Computed values

[HSE06 on r²SCAN geometries] InGaZnO4 in the amorphous phase, Ga atom (bonded to 5 O; 3.65 Å from the defect) at an O vacancy (charge +2; the missing O was bonded to 1 In, 2 Ga and 1 Zn; nearest metals Ga at 2.3 Å, In at 2.4 Å, Ga at 2.5 Å, Ga at 2.8 Å and Zn at 2.9 Å) (remark: such values missed their lab check; a learned potential made the glass): ⁷¹Ga C_Q = -15.8 MHz